Calculated properties

PET-OMat-S (machine-learned potential) predicts that the (11-20) surface of SnSi2Ge3 in P3m1 (8.1 Å film, hydrogen-capped) has a γ (relative to bulk and molecular H$_2$) of 0.123 J/m2.
PET-OMAD-S (machine-learned potential) predicts that a (100)-oriented surface of Ge$_2$Si in C2/m (12.0 Å film with H-terminated surfaces) has a γ (relative to bulk and molecular H$_2$) of 0.233 J/m2.
GGA-PBE gives a (110)-oriented surface of Ge (4.0 Å film with H-terminated surfaces) a γ (relative to bulk and molecular H$_2$) of 0.217 J/m2.
GGA-PBE predicts that the (110) surface of SnGe in F-43m (8.8 Å film, hydrogen-capped) has a γ (relative to bulk and molecular H$_2$) of 0.422 J/m2.
RPBE predicts that a (10$\bar{1}$0)-oriented surface of 2H-SiC in P6$_3$mc (8.0 Å film with H-terminated surfaces) (remark: doubtful: it includes the strain energy of another functional's geometry) has a γ (relative to bulk and molecular H$_2$) of -0.028 J/m2.
PET-OMat-S (machine-learned potential) gives a (10$\bar{1}$0)-oriented surface of hexagonal diamond Si in P6$_3$/mmc (13.3 Å film with H-terminated surfaces) a γ (relative to bulk and molecular H$_2$) of 0.083 J/m2.
GGA-PBEsol gives a (010)-oriented surface of SnSi$_5$ in Imm2 (11.9 Å film with H-terminated surfaces) a γ (relative to bulk and molecular H$_2$) of 0.186 J/m2.
GGA-PBEsol gives a (100)-oriented surface of ordered Ge$_{0.25}$Si$_{0.75}$ in Pmn2$_1$ (11.6 Å film with H-terminated surfaces) a γ (relative to bulk and molecular H$_2$) of 0.217 J/m2.
GGA-PBEsol gives the (001) surface of SiGe in C2/c (7.2 Å film, hydrogen-capped) a γ (relative to bulk and molecular H$_2$) of 0.262 J/m2.
GGA-PBE predicts that the (100) surface of Ge4Si in C2/m (11.6 Å film, hydrogen-capped) has a γ (relative to bulk and molecular H$_2$) of 0.416 J/m2.
GGA-PBEsol gives a (111)-oriented surface of cubic diamond (C) (8.2 Å film with H-terminated surfaces) a γ (relative to bulk and molecular H$_2$) of -0.920 J/m2.
MACE-MPA-0 (machine-learned potential) predicts that a (010)-oriented surface of Si$_3$Ge$_2$Sn in Imm2 (8.1 Å film with H-terminated surfaces) has a γ (relative to bulk and molecular H$_2$) of 0.162 J/m2.